{"formula": "adsorbate-free Pt (111) facet", "case": "surface Pt atom (bonded to 9 Pt, and to Cl and Hf of the adsorbate; 0.1 Å above the adsorbate-free surface's top heavy atom) beside intact adsorbed HfCl4, coverage 0.94 per nm²", "xc": "r2SCAN ΔSCF on r2SCAN+rVV10 geometries", "remark": "its lab check passed, but had no case like this", "core-level Pt 4f7/2 binding energy (from the Fermi level, calibrated to one measured line) [eV]": 70.98, "core-level Pt 4f7/2 binding-energy shift (relative to the substrate's own line) [eV]": -0.08, "initial-state part of the Pt 4f7/2 shift (relative to the substrate's own line) [eV]": -0.20, "final-state (screening) part of the Pt 4f7/2 shift (relative to the substrate's own line) [eV]": 0.12}